Al9Sb5Te6 in #25, (010) surface / r2SCAN+rVV10 / IP: 4.99 eV
Cu2MnTi2O8 in #12 / r2SCAN+U / density: 4.87 g/cm³ / energy relative to competing phases: 50 meV/atom